Computed values

With PBEsol, we obtain for AgSe$_{3}$ (P4/mmm) an enthalpy of formation of 0.10 eV/atom.
Calculations on Na$_{2}$PF (P3) (uniaxial strain ε = -1.5% along [0001]) with AM05 yield a calculated electronic band gap of 0.00 eV.
Calculations on Hf$_{2}$GeSiO$_{8}$ (I-4) (at a pressure of 6 GPa) with GLLB-SC yield a calculated lowest direct bandgap of 7.793 eV.
With HSEsol, we obtain for an isolated sheet of ScTeCl (+1% uniaxial strain along the shortest lattice vector) an ionisation energy of 7.60 eV.